We ran PBEsol on monoclinic PbCGe2Si6 (Cm, #8) and found that its formation enthalpy is 0.26 eV/atom.